magnesium hexafluorostannate in #148 by r2SCAN (remark: doubtful: two programs disagree under PBEsol) -> Voigt-Reuss-Hill Poisson ratio ν_VRH 0.046
Cr6GaP in Pm-3 by HSE06 -> Voigt-Reuss-Hill Poisson ratio ν_VRH 0.261, longitudinal sound velocity vl (polycrystalline) 7.940 km/s, transverse wave speed cT in a polycrystalline solid 4.515 km/s, θD from the mean sound velocity 670.1 K
NaCl-type barium sulphide by r2SCAN -> Voigt-Reuss-Hill Poisson ratio ν_VRH 0.256, longitudinal sound velocity vl (polycrystalline) 4.319 km/s, transverse wave speed cT in a polycrystalline solid 2.472 km/s, θD from the mean sound velocity 254.5 K
RhTlCs2Cl6 in #225 by HSE06 -> Voigt-Reuss-Hill Poisson ratio ν_VRH 0.300, longitudinal sound velocity vl (polycrystalline) 2.787 km/s, transverse wave speed cT in a polycrystalline solid 1.489 km/s, θD from the mean sound velocity 157.4 K
AlGeS3 in P-31m, on the lattice of InGeS3 by PET-OMAD-S+D3(BJ) (machine-learned potential) -> Voigt-Reuss-Hill Poisson ratio ν_VRH 0.229
pyrite-type germanium oxide by PBEsol -> Voigt-Reuss-Hill Poisson ratio ν_VRH 0.251, longitudinal sound velocity vl (polycrystalline) 8.343 km/s, transverse wave speed cT in a polycrystalline solid 4.811 km/s, θD from the mean sound velocity 772.9 K [lab value: GeO2 (amorphous): Poisson's ratio = 0.192, longitudinal speed of sound = 3.61 km/s (290 K), Debye temperature = 307 K (from elastic constants, sound velocities); GeO2 (rutile, P42/mnm): transverse speed of sound = 4.9 km/s (298 K)]
Ca3SrPo4 in #221 by HSE06 -> Voigt-Reuss-Hill Poisson ratio ν_VRH 0.242, longitudinal sound velocity vl (polycrystalline) 3.234 km/s, transverse wave speed cT in a polycrystalline solid 1.887 km/s, θD from the mean sound velocity 188.1 K
Pt7Co in #225 by HISS (remark: doubtful) -> Voigt-Reuss-Hill Poisson ratio ν_VRH 0.320, longitudinal sound velocity vl (polycrystalline) 4.519 km/s, transverse wave speed cT in a polycrystalline solid 2.325 km/s, θD from the mean sound velocity 315.4 K
LiHfRhSn in F-43m by PBEsol -> Voigt-Reuss-Hill Poisson ratio ν_VRH 0.276, longitudinal sound velocity vl (polycrystalline) 4.814 km/s, transverse wave speed cT in a polycrystalline solid 2.678 km/s, θD from the mean sound velocity 351.3 K
HfTlAg3S4 in #215 by HSE06 -> Voigt-Reuss-Hill Poisson ratio ν_VRH 0.392, longitudinal sound velocity vl (polycrystalline) 2.780 km/s
Cu4AgTa in #216 by r2SCAN -> Voigt-Reuss-Hill Poisson ratio ν_VRH 0.296, longitudinal sound velocity vl (polycrystalline) 5.080 km/s, transverse wave speed cT in a polycrystalline solid 2.736 km/s, θD from the mean sound velocity 385.0 K
Sn3P4 in P-43m, on the lattice of Ge3P4 by PBEsol -> Voigt-Reuss-Hill Poisson ratio ν_VRH 0.332, longitudinal sound velocity vl (polycrystalline) 4.808 km/s, transverse wave speed cT in a polycrystalline solid 2.410 km/s, θD from the mean sound velocity 298.0 K